Computed values

Task: estimate the r²SCAN on HSE06 geometries result for S replacing O (SO) in alpha-Al2O3 (R-3c) (charge +1, spin 1/2, about C2 symmetry, nucleus: Al with 6 O at 1.84 to 2.06 Å, 4.74 Å from the atom with the most spin, mean of 2 alike) (remark: this charge is never the stable one; the isotropic part lacks core polarization).
Answer: ²⁷Al isotropic hyperfine coupling constant 3.07 MHz and ²⁷Al dipolar hyperfine coupling b (A∥ = a_iso + 2b) 1.13 MHz

Q: What does PBEsol on HSE06 geometries give for a pair made of Sc replacing Al and Li replacing Al (ScAl–LiAl) in wurtzite AlN (charge -1, spin 1/2, about Cs symmetry, nucleus: Al with 4 N at 1.85 to 1.91 Å, 1.85 Å from the atom with the most spin, mean of 2 alike) (remark: the isotropic part lacks core polarization)?
A: The ²⁷Al isotropic hyperfine coupling constant is -17.2 MHz and the ²⁷Al dipolar hyperfine coupling b (A∥ = a_iso + 2b) is 0.76 MHz.

Task: estimate the r²SCAN on HSE06 geometries result for a pair made of Zn replacing In and Al replacing In (ZnIn–AlIn) in cubic In2O3 (charge 0, spin 1/2, on the In site with 6 O at a mean 2.18 Å and the In site with 6 O at a mean 2.19 Å, about C1 symmetry, nucleus: Al with 6 O at 1.91 to 2.02 Å, part of the defect, 1.99 Å from the atom with the most spin) (remark: a lower, rearranged state exists; the isotropic part lacks core polarization).
Answer: ²⁷Al isotropic hyperfine coupling constant -18.8 MHz and ²⁷Al dipolar hyperfine coupling b (A∥ = a_iso + 2b) 0.67 MHz

Q: What does DD-PBE0 on HSE06 geometries give for a pair made of an O interstitial and Al replacing Y (O(i)–Al(Y)) in cubic Y2O3 (Ia-3) (charge +1, spin 1/2, on the Y site with 6 O at a mean 2.28 Å, about C1 symmetry, nucleus: Al with 5 O at 1.82 to 2.09 Å, part of the defect, 3.03 Å from the atom with the most spin) (remark: this charge is never the stable one; the isotropic part lacks core polarization)?
A: The ²⁷Al isotropic hyperfine coupling constant is -4.73 MHz and the ²⁷Al dipolar hyperfine coupling b (A∥ = a_iso + 2b) is 0.46 MHz.